Computed values

Calculations on In substituting for Te in free-standing monolayer 2H-MoTe₂ with DFT-HSE06 yield a lowest-energy charge state for a mid-gap Fermi level of 0.00 e, a most positive thermodynamically stable charge of 1 e and a stable charge state, min. of -1 e. With DFT-HSE06, we obtain for Zr_W with an adjacent Se vacancy in freestanding single-layer 2H-WSe₂ a lowest-energy charge state for a mid-gap Fermi level of -1 e, a most positive thermodynamically stable charge of 0.00 e and a stable charge state, min. of -2 e. Calculations on an adsorbed O atom on an isolated single layer of 2D antimony in the buckled honeycomb phase with DFT-HSE06 yield a lowest-energy charge state for a mid-gap Fermi level of 0.00 e and an only stable charge state of 0.00 e. With rev-vdW-DF2, we obtain for O2 on Se's site in free-standing monolayer PdSe2 (pentagonal) a lowest-energy charge state for a mid-gap Fermi level of 0.00 e.